Computed values

[r2SCAN+rVV10] OF2 in Pnma: depth of the self-trapped hole's level = 0.93 eV, hole self-trapping energy = 0.257 eV
[DFT-r2SCAN] Ba4Nb2O9 in P63/m, hexagonal: depth of the self-trapped hole's level = 2.40 eV, hole self-trapping energy = 0.896 eV
[DFT-r2SCAN] monticellite (CaMgSiO4) in Pnma: depth of the self-trapped hole's level = 2.23 eV, hole self-trapping energy = 0.86 eV
[DFT-r2SCAN] Li3ScO3 in R-3, rhombohedral: depth of the self-trapped hole's level = 1.67 eV, hole self-trapping energy = 0.496 eV
[DFT-r2SCAN] BaLa2ZnO5 in I4/mcm, tetragonal: depth of the self-trapped hole's level = 1.22 eV, hole self-trapping energy = 0.33 eV, depth of the level of a hole self-trapped on O = 1.22 eV
[r2SCAN+rVV10] CsLaCdS3 in Cmcm, orthorhombic: depth of the self-trapped hole's level = 1.18 eV, hole self-trapping energy = 0.35 eV
[DFT-r2SCAN] monoclinic Ga2S3 in Cc: depth of the self-trapped hole's level = 0.62 eV, hole self-trapping energy = 0.11 eV
[r2SCAN+rVV10] CO2 in Cmce: depth of the self-trapped hole's level = 0.73 eV, hole self-trapping energy = 0.023 eV
[DFT-r2SCAN] Mg3WO6 in R-3, rhombohedral: depth of the self-trapped hole's level = 2.61 eV, hole self-trapping energy = 1.02 eV, depth of the level of a hole self-trapped on O = 2.61 eV
[r2SCAN+rVV10] Mg2NF in I41/amd, tetragonal: depth of the self-trapped hole's level = 1.25 eV, hole self-trapping energy = 0.323 eV
[DFT-r2SCAN] titanium dioxide-II in Pbcn, orthorhombic: depth of the self-trapped hole's level = 1.20 eV, hole self-trapping energy = 0.31 eV, depth of the level of a hole self-trapped on O = 1.20 eV
[DFT-r2SCAN] Cd2BeO3 in Cmc21, orthorhombic: depth of the self-trapped hole's level = 0.61 eV, hole self-trapping energy = 0.081 eV